BaHOI [P6<sub>3</sub>mc] by PBEsol → formation energy from the elements -1.97 eV per atom
Al<sub>2</sub>BiAsTe<sub>4</sub> [P2/m] by r2SCAN → formation energy from the elements -0.04 eV per atom
copper silicide (Cu<sub>2</sub>Si) [P4/nmm] by HSE06 (remark: doubtful: it includes the strain energy of another functional's geometry) → formation energy from the elements 0.08 eV per atom
Ni-Ag-Sn compound Ni<sub>2</sub>AgSn<sub>2</sub> [P3m1] by SCAN+rVV10 (remark: doubtful: it includes the strain energy of another functional's geometry) → formation energy from the elements -0.13 eV per atom